Simulation summary

Y2O2Te [I4/mmm], +0.8% uniaxial strain along [100] by GGA-PBEsol -> calculated E_g 1.0 eV